{"compound": "ZrV2", "space_group": "#141", "system": "substitutional Hf on the Zr site (Hf_Zr), +2.4% (001) epitaxial strain, dopant fraction 1/8", "method": "AM05", "D(E) averaged from about 0.4 eV below to about 0.4 eV above E_F [states/eV per atom]": 1.812}
{"compound": "HfTaCr4N6", "space_group": "#156", "system": "neutral antisite Hf on the Ta sublattice (Hf_Ta), 48-atom supercell", "method": "DFT-PBE", "remark": "not the ground state", "D(E) averaged from about 0.4 eV below to about 0.4 eV above E_F [states/eV per atom]": 0.530, "spin polarization near E_F [%]": 30.10, "net spin magnetic moment per cell [μB]": 31.33, "largest local magnetic moment (spin contribution) [μB]": 1.712}
{"compound": "Pt2CuAl", "space_group": "P4/mmm", "method": "DFT-r2SCAN", "D(E) averaged from about 0.4 eV below to about 0.4 eV above E_F [states/eV per atom]": 0.216}
{"compound": "Co3NiSi8", "space_group": "#221", "system": "substitutional Ru on the Ni site (Ru_Ni), substituted fraction x = 1/4", "method": "PW91", "D(E) averaged from about 0.4 eV below to about 0.4 eV above E_F [states/eV per atom]": 0.327}